Computed values

r2SCAN+rVV10 gives monoclinic Ag2ZnGeTe4 (space group #7) an incompressibility of 48 GPa.